First-principles data

an N vacancy with added H near the interface of Si3N4 on the polar faces of GaN, 1.4 Å into the amorphous Si3N4 from interface 2, the N face, (000-1), of GaN against Si3N4 / HSE (remark: one site in one model; the passivant doesn't stay bonded at the defect; its depth differs with its charge; this method missed its lab check) / ε(+2/0) − E$_{VBM}$, GaN: 2.71 eV